Computed values

Compound & Case & Functional & Remark & Result \\
\hline
Cu(111) (clean surface) & reaction [C4H9S]* + AlH3(NMe3) → H* + [C4H9S]AlH2(NMe3) (AlH3(NMe3) = trihydrido(trimethylamine)aluminium) at a full inhibitor layer of butanethiol (bound by BuSH → C4H9S* + ½ H2; 6.1 per nm²), less one molecule per cell,, cell footprint 1.48 nm² & r2SCAN+rVV10 & - & d_TS(Al–S), reacting atoms 3.03 angstrom; d_TS(Al–H), reacting atoms 1.66 angstrom; d_TS(H–Cu), reacting atoms 3.11 angstrom; d_TS(S–Cu), reacting atoms 2.27 angstrom \\
non-crystalline SiO₂ with 4.1 surface OH groups per square nanometer & reaction O-H* + Ru(EtCp)2 → O-Ru(EtCp)* + EtCpH (Ru(EtCp)2 = bis(ethylcyclopentadienyl)ruthenium) at a full inhibitor layer of (tert-butyl)(dimethylamino)dimethylsilane (bound by SiMe2(tBu)(NMe2) + H* → SiC6H15* + C2H7N; 2.1 per nm²), 1.45 nm² surface unit cell, gas-phase pressure of 10 Pa & transition-state theory on HSE06-D3(BJ)//r2SCAN+rVV10 & not checked against measurements; an unconfirmed saddle; one patch of a glass that a learned potential made; the separated products may be too high; the slab has a lower form; with estimated vibrations & log₁₀ of the net reaction rate per surface site (s⁻¹) at 150 °C, side reactions ignored -26.2; log₁₀ of the net reaction rate per surface site (s⁻¹) at 250 °C, side reactions ignored -21.9; log₁₀ of the net reaction rate per surface site (s⁻¹) at 350 °C, side reactions ignored -18.9 \\
bare Ru(0001) & reaction Al(iBu)3 → Al(iBu)2* + iBu* (Al(iBu)3 = triisobutylaluminium) at a full inhibitor layer of aniline (bound by aniline → C6H6N* + ½ H2; 1.9 per nm²), less one molecule per cell,, 1.57 nm² cell, gas at 10 Pa & transition-state theory on optB88-vdW//r2SCAN+rVV10 & not checked against measurements; from a constrained structure, not a true saddle; with estimated vibrations & log k_b (base 10, backward reaction, s⁻¹) at 250 °C 9.3; log10 of the one-way (forward) rate per site in s⁻¹ at 250 °C, with no reverse reaction 4.2 \\
W(110) (clean surface) & triisobutylaluminium adsorbed on a full inhibitor layer of (dimethylamino)trimethylsilane (bound by SiMe3(NMe2) → SiC5H14N* + ½ H2; 2.0 per nm²), 1.48 nm² surface unit cell, gas-phase pressure of 10 Pa & transition-state theory on r2SCAN+rVV10 & not checked against measurements; with estimated vibrations & log10 θ_mol,eq (fractional, non-reactive) at 250 °C -8.2 \\
a-HfO₂ (6.7 OH/nm²) after the reaction O-H* + Mo(NtBu)2(NMe2)2 → O-Mo(NtBu)2(NMe2)* + HNMe2 & reaction Mo(NtBu)2(NMe2)* + H2 → MoH(NtBu)(NHtBu)(NMe2)*, 2.39 nm² surface unit cell, gas-phase pressure of 10 Pa & transition-state theory on rev-vdW-DF2//r2SCAN+rVV10 & not checked against measurements; one patch of a glass that a learned potential made; other bonds change too; the reference surface relaxed to a lower form; with estimated vibrations & Arrhenius activation energy for reaction from the adsorbed state (250 °C) 1.26 eV; log10 of the rate constant from the adsorbed state in s⁻¹ at 250 °C -1.9; log k_b (base 10, backward reaction, s⁻¹) at 250 °C 3.2; log10 of the one-way (forward) rate per site in s⁻¹ at 250 °C, with no reverse reaction -9.6 \\
NH₂- and H-passivated Si(100)-(2×1) with one of each on every dimer and the NH₂ groups lined up on a single side of the row & (cyclopentadienyl)tris(dimethylamido)hafnium adsorbed, cell footprint 1.18 nm² & transition-state theory on ωB97M-V//r2SCAN+rVV10 & not checked against measurements & Arrhenius E_a for molecular desorption at 250 °C 0.76 eV; log10 of the molecular desorption rate constant in s⁻¹ at 150 °C 10.2; log10 of the molecular desorption rate constant in s⁻¹ at 250 °C 12.0 \\
wurtzite CoO(0001) with 5.7 bridging OH per nm² (a model of native cobalt oxide) & reaction C3H9OSi* + H* → C3H10OSi at a full inhibitor layer of (dimethylamino)trimethylsilane (bound by SiMe3(NMe2) + H* → SiC3H9* + C2H7N; 2.8 per nm²), cell footprint 1.40 nm² & transition-state theory on rev-vdW-DF2//r2SCAN+rVV10 & r2SCAN+rVV10 missed its lab check on layers' densities and losses; this method nearly closes the oxide's gap & Arrhenius-form activation energy for release of the gaseous product from the surface at 250 °C 0.75 eV; log10 k in s⁻¹ for the product desorption step at 250 °C 10.4 \\
hydroxylated rutile SnO2(110), with 4.7 terminal OH and 4.7 bridging OH per nm² & reaction Mo(CO)6 → Mo(CO)5* + CO, 1.29 nm² cell & r2SCAN+rVV10 & not checked against measurements; sensitive to the slab's thickness & reaction energy to the adsorbed products, relative to the separated reactants 0.49 eV; net reaction energy with reactants and products at infinite separation 0.46 eV \\
Rh(111) (clean surface) & reaction Hf(NMe2)4 → C8H23HfN4* + H* (by C-H scission; Hf(NMe2)4 = tetrakis(dimethylamido)hafnium) at a full inhibitor layer of aniline (bound by aniline → C6H6N* + ½ H2; 3.0 per nm²), 0.99 nm² surface unit cell, gas-phase pressure of 10 Pa & transition-state theory on optB88-vdW//r2SCAN+rVV10 & not checked against measurements; a product has no bond to the surface, and might desorb; assumes that the H is carried off; its electronic state is in doubt; r2SCAN+rVV10's magnetism here may be an artefact; with estimated vibrations & log₁₀ of the net reaction rate per surface site (s⁻¹) at 150 °C, side reactions ignored -3.9; log₁₀ of the net reaction rate per surface site (s⁻¹) at 250 °C, side reactions ignored -4.3; log₁₀ of the net reaction rate per surface site (s⁻¹) at 350 °C, side reactions ignored -4.7 \\
bare WC(0001), ending in W & MoO2Cl2 adsorbed, 0.88 nm² cell & r2SCAN+rVV10 & a bond of the adsorbed molecule is much longer than in the gas; a lower, reacted state exists; a structure isn't fully relaxed & d_min(O_molecule–W_surface) 2.00 angstrom; d_min(Cl_molecule–W_surface) 2.55 angstrom; Δd_max(Mo–O)/d_0 upon adsorption 23 %; net molecular charge in the adsorbed state (Bader partitioning) -1.72 e \\
clean (100)-oriented TiN surface & reaction C4H7O* + H2O → butanal + OH* at a full inhibitor layer of butanal (bound by butanal → C4H7O* + ½ H2; 5.6 per nm²), 1.78 nm² surface unit cell, gas-phase pressure of 10 Pa & transition-state theory on r2SCAN+rVV10 & this method missed its lab check on layers' densities and losses; other bonds change too & log k_b (base 10, backward reaction, s⁻¹) at 250 °C 6.4; Arrhenius-form activation energy for release of the gaseous product from the surface at 250 °C 1.22 eV; lg(A/s⁻¹), desorption of the gaseous product, T = 250 °C 20.1; log10 k in s⁻¹ for the product desorption step at 250 °C 8.3 \\
O-MoOF₃*-bearing hydroxylated monoclinic ZrO₂(-111) (4.5 bridging OH per nm²), from O-H* + MoOF₄ → O-MoOF₃* + HF & reaction MoOF3* + H2 → MoHF3(OH)*, 1.33 nm² surface unit cell, gas-phase pressure of 10 Pa & transition-state theory on rev-vdW-DF2//r2SCAN+rVV10 & not checked against measurements; includes a rearrangement of the surface; with estimated vibrations & log10 of the rate constant from the adsorbed state in s⁻¹ at 250 °C -1.6 \\